{"formula": "Li2TeO3", "sg": "C2/c", "xc": "r2SCAN+rVV10", "zz component of the Te electric-field-gradient tensor in its principal axis system [×10²¹ V/m²]": -44.5, "asymmetry parameter of the electric field gradient at Te": 0.03}